First-principles data

single W adatom on the Cu(100) surface whose outermost layer is one-quarter Pd by r2SCAN+rVV10 (remark: not checked against measurements; functionals disagree on its spin; the added element's arrangement is assumed) => surface migration energy by the hopping mechanism, easiest direction 0.730 eV, Ea (exchange mechanism, adatom with surface atom) 0.406 eV
Ge/Ag(100) (single adatom) by DFT-PBEsol (remark: the same calculation in r2SCAN+rVV10 missed its lab check on barriers) => surface migration energy by the hopping mechanism, easiest direction 0.788 eV, Ea (exchange mechanism, adatom with surface atom) 0.599 eV
Y/Rh(111) (single adatom) by r2SCAN+rVV10 (remark: this method missed its lab check on barriers; the slab's magnetism may be an artefact) => surface migration energy by the hopping mechanism, easiest direction 0.178 eV
S/W(110) (single adatom) by r2SCAN+rVV10 (remark: this method missed its lab check on barriers) => surface migration energy by the hopping mechanism, easiest direction 0.745 eV
Os adatom on bare AlN(10-10) by r2SCAN+rVV10 (remark: this method missed its lab check on barriers; assumes that the spin changes freely along the path; functionals disagree on its spin) => surface migration energy by the hopping mechanism, easiest direction 0.260 eV, hopping barrier in the direction with the second-lowest diffusion barrier 1.294 eV
lone Mn atom adsorbed on Ir(111) with both in-plane lattice constants expanded by 1.5% by RPBE (remark: not checked against measurements) => surface migration energy by the hopping mechanism, easiest direction 0.197 eV
a single Co adatom on Pt(111) with a quarter monolayer of C by DFT-PBEsol (remark: not checked against measurements; the added element's arrangement is assumed) => surface migration energy by the hopping mechanism, easiest direction 0.852 eV
one Pt adatom on H/Si(100)-(2×1) with H–Si–Si–H dimers by DFT-PBEsol (remark: the same calculation in r2SCAN+rVV10 missed its lab check on barriers; the adatom is metastable, as it's lower once it enters or rearranges the surface; it may sink or react before it hops) => surface migration energy by the hopping mechanism, easiest direction 0.877 eV, hopping barrier in the direction with the second-lowest diffusion barrier 0.877 eV
single Re atom adsorbed on monolayer MoTe2 by DFT-PBEsol (remark: the same calculation in r2SCAN+rVV10 missed its lab check on barriers; the adatom is metastable, as it's lower once it enters or rearranges the surface; it may sink or react before it hops; assumes that the spin changes freely along the path) => surface migration energy by the hopping mechanism, easiest direction 1.129 eV
Sb/Zn(0001) (single adatom) by DFT-PBEsol (remark: the same calculation in r2SCAN+rVV10 missed its lab check on barriers) => surface migration energy by the hopping mechanism, easiest direction 0.118 eV
a single Ir adatom on bare ZrN(100) by RPBE (remark: the same calculation in r2SCAN+rVV10 missed its lab check on barriers; the program warned about an electronic state) => surface migration energy by the hopping mechanism, easiest direction 0.606 eV
lone H adatom on the bare (010) face of NiSi (space group No. 62 in the Pnma setting, b shortest) by RPBE (remark: the same calculation in r2SCAN+rVV10 missed its lab check on barriers; probably depends on the cell's size; the thin slab distorts; the surface is metastable, as it has a lower form) => surface migration energy by the hopping mechanism, easiest direction 0.710 eV, hopping barrier in the direction with the second-lowest diffusion barrier 0.751 eV
Mn adatom on bare TaC(100) by RPBE (remark: the same calculation in r2SCAN+rVV10 missed its lab check on barriers) => surface migration energy by the hopping mechanism, easiest direction 0.175 eV
lone Au atom adsorbed on Ta(110) with both in-plane lattice constants expanded by 3% by r2SCAN+rVV10 (remark: not checked against measurements; the program warned about an electronic state) => surface migration energy by the hopping mechanism, easiest direction 0.411 eV
lone Al atom adsorbed on Ru(0001) with both in-plane lattice constants expanded by 1.5% by DFT-PBEsol (remark: not checked against measurements) => surface migration energy by the hopping mechanism, easiest direction 0.204 eV
Pb adatom on bare GaN(10-10) by r2SCAN+rVV10 (remark: this method missed its lab check on barriers; assumes that the spin changes freely along the path) => surface migration energy by the hopping mechanism, easiest direction 0.386 eV